* Bi4Cd5Sr (space group P-3m1, No. 164), +1% uniaxial strain along [11-20]: DFT-PBEsol near-Fermi-level density of states (DOS, window half-width ≈ 0.2 eV) 0.273 states/eV per atom, strain energy Es 0.165 meV/atom, stress along the uniaxial loading direction (positive for tension) 0.214 GPa
* AuSbO2 (space group R-3m), -3% biaxial strain in the (0001) plane, other dimensions held: DFT (LDA) calculated bandgap energy 0.00 eV